Simulation summary

gaseous AlMe(NHMe), name: methyl(methylamido)aluminium by binary-encounter-Bethe (BEB) theory on G0W0 levels//ωB97X-D3(BJ) (remark: not checked against measurements) -> electron energy at which the ionization cross section peaks 66 eV
gaseous NCl3, name: nitrogen trichloride by binary-encounter-Bethe (BEB) theory on G0W0 levels//ωB97X-D3(BJ) (remark: not checked against measurements) -> electron energy at which the ionization cross section peaks 72 eV
gaseous SOBr, name: bromooxosulfur by binary-encounter-Bethe (BEB) theory on G0W0 levels//ωB97X-D3(BJ) (remark: not checked against measurements) -> electron energy at which the ionization cross section peaks 72 eV
gaseous P(SiMe3)Cl2, name: dichloro(trimethylsilyl)phosphine by binary-encounter-Bethe (BEB) theory on Hartree-Fock orbitals with an ωB97M-V threshold (remark: not checked against measurements) -> electron energy at which the ionization cross section peaks 69 eV
gaseous SnF2(OH), name: difluoro(hydroxo)tin by binary-encounter-Bethe (BEB) theory on G0W0 levels//ωB97X-D3(BJ) (remark: not checked against measurements) -> electron energy at which the ionization cross section peaks 95 eV
gaseous SeBr(NH2), name: amidobromoselenium by binary-encounter-Bethe (BEB) theory on G0W0 levels//ωB97X-D3(BJ) (remark: not checked against measurements) -> electron energy at which the ionization cross section peaks 62 eV
gaseous SnCl2(NMe2), name: dichloro(dimethylamido)tin by binary-encounter-Bethe (BEB) theory on G0W0 levels//ωB97X-D3(BJ) (remark: not checked against measurements) -> electron energy at which the ionization cross section peaks 66 eV
gaseous GeMe3(OAc), name: (acetato)trimethylgermane by binary-encounter-Bethe (BEB) theory on G0W0 levels//ωB97X-D3(BJ) (remark: not checked against measurements) -> electron energy at which the ionization cross section peaks 76 eV